Formula; Space group; Method; Result
Li₂CePaSe₄; P2/m, monoclinic; r2SCAN; "mean Bader charge (Li) 0.91 e; mean Bader charge (Ce) 1.72 e; mean Bader charge (Pa) 1.92 e; mean Bader charge (Se) -1.36 e"
OsClF₃; P1̄, triclinic; r2SCAN+rVV10; "mean Bader charge (Os) 1.95 e; mean Bader charge (Cl) -0.23 e; mean Bader charge (F) -0.58 e"
MgHgSe₂; P3m1, trigonal; r2SCAN+rVV10; "mean Bader charge (Mg) 1.65 e; mean Bader charge (Hg) 0.44 e; mean Bader charge (Se) -1.04 e"
Sn₃(AsO₄)F₃; R3, rhombohedral; r2SCAN; "mean Bader charge (Sn) 1.53 e; mean Bader charge (As) 2.83 e; mean Bader charge (O) -1.26 e; mean Bader charge (F) -0.80 e"